Simulation summary

tetragonal La2ZnO4 (space group I4/mmm, #139)
functional: DFT (r2SCAN)
net spin moment: 0.00 Bohr magnetons per atom

orthorhombic Li2Cu2SiS4 (space group Pnma, #62)
functional: r2SCAN+rVV10
theoretical density: 3.28 g cm⁻³
decomposition energy (negative if stable): 30 meV per atom
energy of cohesion: 4.06 eV atom⁻¹